Simulation summary

DFT-r2SCAN predicts that a (11-20) slab of Ca2Cu9Zn8 (R-3m, No. 166) has a surface energy γ of 1.21 J/m^2. DFT-r2SCAN predicts that a (105) slab of Fe2Pd (I4/mmm, No. 139) has a surface energy γ of 1.95 J/m^2.